## EtOH adsorbed on AlN(10-10), with one NH2 on each top Al and one H on each top N, not dissociated, surface concentration 1.08E14 cm-2
RPBE-D3//r2SCAN+rVV10 results
remark: not checked against measurements
adsorption energy (negative if bound): -0.59 eV

## monoclinic HfO₂(001) after amination, with bridge-bonded NH₂ at 3.8 nm⁻² and bridge-bonded OH at 3.8 nm⁻², surface Hf atom (bonded to 6 O and N, and to F of the adsorbate; 1.5 Å below the adsorbate-free surface's top heavy atom) beside intact adsorbed BF3, coverage = 0.95/nm2
HSE06 ΔSCF on r2SCAN+rVV10 geometries results
remark: its lab check passed, but had no case like this; the surface is metastable, as it has a lower form; less sure for a transition metal in a compound
core-level Hf 4f7/2 binding-energy shift (relative to the substrate's own line): 0.41 eV